First-principles data

With LAK on r2SCAN geometries, we obtain for a Ga atom (bonded to 4 O at 1.80 to 1.92 Å) in amorphous Ga-Zn-O with Ga:Zn = 5:1 (quenched structure 1, no defects) (remark: such values missed their lab check; a learned potential made the glass) a C_Q (e²qQ/h) of ⁷¹Ga of 17.0 MHz.
With LAK on r2SCAN geometries, we obtain for a Ga atom (neighbours O at 1.79, 1.89 and 1.96 Å; H at 1.61 Å; nearest metal Zn at 2.68 Å; 1.61 Å from the defect) at interstitial H (charge -1; as H on metal; nearest metals Ga at 1.6 Å, Zn at 1.7 Å, In at 2.9 Å, Zn at 3.0 Å and Zn at 3.5 Å) in amorphous InGaZnO₄ (remark: such values missed their lab check; a learned potential made the glass; usually not the lowest form at this charge; includes a lasting rearrangement of the glass; the sign means little, as η is near 1) a C_Q (e²qQ/h) of ⁷¹Ga of 26.2 MHz and an asymmetry parameter of the nuclear quadrupole interaction of 0.90.
Calculations on a Ga atom (bonded to 5 O at 1.83 to 2.00 Å) in amorphous InGaZnO_x (In/Ga/Zn molar ratio 2/1/1) (quenched structure 4, no defects) with HSE06 on r2SCAN geometries (remark: such values missed their lab check; a learned potential made the glass; the sign means little, as η is near 1) yield a C_Q (e²qQ/h) of ⁷¹Ga of 12.9 MHz.
With r2SCAN with semicore states, we obtain for a Ga atom (bonded to 4 O at 1.83 to 1.88 Å) (the higher in coupling of 2 such) in amorphous In-Ga oxide (In:Ga = 3:1) (defect-free, quenched sample 2) (remark: such values missed their lab check; a learned potential made the glass) a C_Q (e²qQ/h) of ⁷¹Ga of 19.7 MHz.
Calculations on a Ga atom (bonded to 4 O; 3.09 Å from the defect) at an O vacancy holding two H (charge +2; as one H on metal and a hydroxyl; the missing O was bonded to 2 Ga and 2 Zn; nearest metals Ga at 1.8 Å, Zn at 2.6 Å, Zn at 2.9 Å, Ga at 3.0 Å and Zn at 3.1 Å) in amorphous Ga-Zn-O with Ga:Zn = 1:1 with r2SCAN (remark: such values missed their lab check; a learned potential made the glass) yield a C_Q (e²qQ/h) of ⁷¹Ga of -13.6 MHz and an asymmetry parameter of the nuclear quadrupole interaction of 0.51.
With r2SCAN, we obtain for a Ga atom (bonded to 4 O and 1 H; to 4 O without the defect; 1.87 Å from the defect) at an O vacancy holding two H (charge 0; as two H on metals; the missing O was bonded to 3 Ga; nearest metals Ga at 1.6 Å, Ga at 2.2 Å, Ga at 3.1 Å, Zn at 3.2 Å and Ga at 3.3 Å) in amorphous Ga-Zn-O with Ga:Zn = 2:1 (remark: such values missed their lab check; a learned potential made the glass; the sign means little, as η is near 1) a C_Q (e²qQ/h) of ⁷¹Ga of -26.4 MHz and an asymmetry parameter of the nuclear quadrupole interaction of 0.92.
Calculations on a Ga atom (bonded to 4 O; 2.78 Å from the defect) at interstitial H (charge -1; as a hydroxyl; nearest metals Zn at 2.4 Å, Zn at 2.4 Å, Zn at 2.5 Å, Ga at 2.8 Å and In at 3.0 Å) in amorphous InGaZnO_x (In/Ga/Zn molar ratio 1/1/2) with LAK on r2SCAN geometries (remark: such values missed their lab check; a learned potential made the glass; it may ionize in a larger cell; metals trap two of the electrons, and in HSE06 such forms are almost never as stable as charge +1) yield a C_Q (e²qQ/h) of ⁷¹Ga of 6.5 MHz.
With r2SCAN, we obtain for a Ga atom (neighbours O at 1.84, 1.85 and 1.87 Å; H at 1.59 Å; nearest metal Ga at 3.08 Å; 1.59 Å from the defect) at an O vacancy holding two H (charge 0; as two H on metals; the missing O was bonded to 2 In and 1 Ga; nearest metals Ga at 1.8 Å, In at 2.1 Å, In at 2.4 Å, Ga at 3.4 Å and Zn at 3.5 Å) in amorphous InGaZnO_x (In/Ga/Zn molar ratio 3/1/2) (remark: such values missed their lab check; a learned potential made the glass; the sign means little, as η is near 1) a C_Q (e²qQ/h) of ⁷¹Ga of -12.0 MHz and an asymmetry parameter of the nuclear quadrupole interaction of 0.88.
Calculations on a Ga atom (neighbours O at 1.78, 1.84, 1.85 and 1.86 Å; nearest metal Ga at 2.80 Å; 2.35 Å from the defect) at an O vacancy (charge +2; the missing O was bonded to 3 Ga; nearest metals Ga at 2.2 Å, Ga at 2.4 Å, Ga at 2.7 Å, Ga at 3.4 Å and Ga at 3.5 Å) in amorphous Ga₂O₃ with HSE06 on r2SCAN geometries (remark: such values missed their lab check; a learned potential made the glass; the sign means little, as η is near 1) yield a C_Q (e²qQ/h) of ⁷¹Ga of 19.5 MHz and an asymmetry parameter of the nuclear quadrupole interaction of 0.89.
With HSE06 on r2SCAN geometries, we obtain for a Ga atom (bonded to 4 O; 3.80 Å from the defect) at an O vacancy (charge +2; the missing O was bonded to 1 Ga and 3 Zn; nearest metals Zn at 2.0 Å, Zn at 2.5 Å, Zn at 2.7 Å, Ga at 2.8 Å and Ga at 3.1 Å) in amorphous InGaZnO_x (In/Ga/Zn molar ratio 1/3/6) (remark: such values missed their lab check; a learned potential made the glass; includes a lasting rearrangement of the glass) a C_Q (e²qQ/h) of ⁷¹Ga of -15.9 MHz.
With HSE06 on r2SCAN geometries, we obtain for a Ga atom (bonded to 5 O at 1.88 to 2.08 Å) in amorphous InGaZnO_x (In/Ga/Zn molar ratio 1/2/1) (quenched structure 4, no defects) (remark: such values missed their lab check; a learned potential made the glass) a C_Q (e²qQ/h) of ⁷¹Ga of 10.9 MHz.
Calculations on a Ga atom (neighbours O at 1.81, 1.83 and 1.88 Å; H at 1.56 Å; nearest metal Ga at 3.02 Å; 1.56 Å from the defect) at an O vacancy holding one H (charge +1; as H on metal; the missing O was bonded to 2 Ga and 1 Zn; nearest metals Ga at 1.7 Å, Zn at 1.9 Å, Ga at 2.1 Å, Ga at 2.9 Å and In at 3.5 Å) in amorphous InGaZnO_x (In/Ga/Zn molar ratio 1/3/2) with HSE06 on r2SCAN geometries (remark: such values missed their lab check; a learned potential made the glass) yield a C_Q (e²qQ/h) of ⁷¹Ga of -15.5 MHz and an asymmetry parameter of the nuclear quadrupole interaction of 0.70.
Calculations on a Ga atom (bonded to 4 O; 3.64 Å from the defect) at interstitial H (charge +1; as a hydroxyl; nearest metals In at 2.5 Å, In at 2.7 Å, Zn at 2.7 Å, In at 2.9 Å and In at 3.1 Å) in amorphous InGaZnO_x (In/Ga/Zn molar ratio 10/1/1) with HSE06 on r2SCAN geometries (remark: such values missed their lab check; a learned potential made the glass; the sign means little, as η is near 1) yield a C_Q (e²qQ/h) of ⁷¹Ga of -14.7 MHz.
Calculations on a Ga atom (bonded to 4 O; 3.54 Å from the defect) at interstitial H (charge +1; as a hydroxyl; nearest metals Zn at 2.4 Å, In at 2.5 Å, In at 2.8 Å, In at 3.0 Å and In at 3.1 Å) in amorphous InGaZnO_x (In/Ga/Zn molar ratio 5/1/3) with r2SCAN (remark: such values missed their lab check; a learned potential made the glass; the sign means little, as η is near 1) yield a C_Q (e²qQ/h) of ⁷¹Ga of 18.0 MHz and an asymmetry parameter of the nuclear quadrupole interaction of 0.90.
Calculations on a Ga atom (bonded to 4 O; 3.69 Å from the defect) at interstitial H (charge +1; as a hydroxyl; nearest metals Zn at 2.5 Å, Zn at 2.5 Å, In at 2.7 Å, Zn at 2.7 Å and In at 3.0 Å) in amorphous InGaZnO_x (In/Ga/Zn molar ratio 2/1/3) with r2SCAN (remark: such values missed their lab check; a learned potential made the glass) yield a C_Q (e²qQ/h) of ⁷¹Ga of -13.1 MHz and an asymmetry parameter of the nuclear quadrupole interaction of 0.60.
With r2SCAN, we obtain for a Ga atom (bonded to 5 O at 1.83 to 2.03 Å) in amorphous In-Ga-O with In:Ga = 2:1 (quenched structure 1, no defects) (remark: such values missed their lab check; a learned potential made the glass) a C_Q (e²qQ/h) of ⁷¹Ga of 6.2 MHz and an asymmetry parameter of the nuclear quadrupole interaction of 0.88.
With r2SCAN, we obtain for a Ga atom (bonded to 4 O; 3.84 Å from the defect) at an O vacancy (charge 0; the missing O was bonded to 2 In, 1 Ga and 1 Zn; nearest metals Zn at 1.7 Å, Ga at 1.7 Å, In at 2.6 Å, In at 3.0 Å and In at 3.7 Å) in amorphous InGaZnO_x (In/Ga/Zn molar ratio 3/2/1) (remark: such values missed their lab check; a learned potential made the glass) a C_Q (e²qQ/h) of ⁷¹Ga of -14.6 MHz and an asymmetry parameter of the nuclear quadrupole interaction of 0.73.
With r2SCAN, we obtain for a Ga atom (bonded to 6 O at 1.86 to 2.16 Å) in amorphous In-Ga-Zn oxide (In:Ga:Zn = 3:1:1) (defect-free, quenched sample 1) (remark: such values missed their lab check; a learned potential made the glass) a C_Q (e²qQ/h) of ⁷¹Ga of -25.7 MHz and an asymmetry parameter of the nuclear quadrupole interaction of 0.08.
With HSE06 on r2SCAN geometries, we obtain for a Ga atom (bonded to 4 O; 2.97 Å from the defect) at an O vacancy (charge +2; the missing O was bonded to 3 In; nearest metals In at 2.3 Å, In at 2.4 Å, In at 2.7 Å, Ga at 3.0 Å and Zn at 3.1 Å) in amorphous InGaZnO_x (In/Ga/Zn molar ratio 4/2/3) (remark: such values missed their lab check; a learned potential made the glass; includes a lasting rearrangement of the glass) a C_Q (e²qQ/h) of ⁷¹Ga of 18.6 MHz.
Calculations on a Ga atom (bonded to 4 O at 1.82 to 1.88 Å) (the lower in coupling of 2 such) in amorphous In-Ga-Zn oxide (In:Ga:Zn = 2:3:1) (defect-free, quenched sample 1) with HSE06 on r2SCAN geometries (remark: such values missed their lab check; a learned potential made the glass) yield a C_Q (e²qQ/h) of ⁷¹Ga of -11.3 MHz.
Calculations on a Ga atom (bonded to 5 O; 3.91 Å from the defect) at an O vacancy holding two H (charge 0; as two H on metals; the missing O was bonded to 3 In and 1 Ga; nearest metals In at 2.2 Å, In at 2.2 Å, In at 2.2 Å, Ga at 2.3 Å and In at 3.1 Å) in amorphous InGaZnO_x (In/Ga/Zn molar ratio 4/1/1) with HSE06 on r2SCAN geometries (remark: such values missed their lab check; a learned potential made the glass) yield a C_Q (e²qQ/h) of ⁷¹Ga of 7.0 MHz.
Calculations on a Ga atom (bonded to 4 O; 3.12 Å from the defect) at an O vacancy holding two H (charge 0; as two H on metals; the missing O was bonded to 2 In and 1 Ga; nearest metals Ga at 1.9 Å, In at 2.1 Å, In at 2.2 Å, Ga at 3.6 Å and In at 3.7 Å) in amorphous In-Ga-O with In:Ga = 1:1 with r2SCAN (remark: such values missed their lab check; a learned potential made the glass) yield a C_Q (e²qQ/h) of ⁷¹Ga of -5.9 MHz and an asymmetry parameter of the nuclear quadrupole interaction of 0.87.
Calculations on a Ga atom (bonded to 5 O; 3.73 Å from the defect) at interstitial H (charge -1; as H on metal; nearest metals Zn at 1.6 Å, In at 2.0 Å, In at 3.3 Å, Ga at 3.4 Å and In at 3.6 Å) in amorphous InGaZnO_x (In/Ga/Zn molar ratio 2/2/1) with HSE06 on r2SCAN geometries (remark: such values missed their lab check; a learned potential made the glass; usually not the lowest form at this charge; includes a lasting rearrangement of the glass) yield a C_Q (e²qQ/h) of ⁷¹Ga of 7.9 MHz.
With LAK on r2SCAN geometries, we obtain for a Ga atom (bonded to 5 O at 1.89 to 2.01 Å) in amorphous In-Ga-O with In:Ga = 1:2 (quenched structure 2, no defects) (remark: such values missed their lab check; a learned potential made the glass; the sign means little, as η is near 1) a C_Q (e²qQ/h) of ⁷¹Ga of -14.3 MHz.